With r2SCAN+U, we obtain for Ba2NdMoO6 [#12] a field gradient Vzz (Ba) of -5.98 ×10²¹ V/m², a field gradient's asymmetry (Ba) of 0.85, a quadrupole coupling size (Ba) of 34.1 MHz, a highest NQR line (Ba) of 19.0 MHz, a field gradient Vzz (Mo) of 7.09 ×10²¹ V/m² and a field gradient's asymmetry (Mo) of 0.18.
With DFT (r2SCAN), we obtain for Ti2CrCoIr2Ga2 [#115] a field gradient Vzz (Ti) of 0.63 ×10²¹ V/m², a field gradient's asymmetry (Ti) of 0.70, a quadrupole coupling size (Ti) of 3.78 MHz, a highest NQR line (Ti) of 0.768 MHz, a field gradient Vzz (Cr) of 1.04 ×10²¹ V/m² and a field gradient's asymmetry (Cr) of 0.00.